DFT results

- Al₂BiSe₄ (P4/nnc): r2SCAN+rVV10 electric field gradient (EFG) V_zz at bismuth nuclei -90.0 ×10²¹ V/m², EFG asymmetry parameter η at the Bi site 0.00, magnitude of the Bi quadrupole coupling constant 919 MHz, maximum bismuth nuclear quadrupole resonance (NQR) frequency 153 MHz, electric field gradient (EFG) V_zz at selenium nuclei -6.84 ×10²¹ V/m², EFG asymmetry parameter η at the Se site 0.34
- In₂MgSr (Pnma): r2SCAN bulk modulus K 39 GPa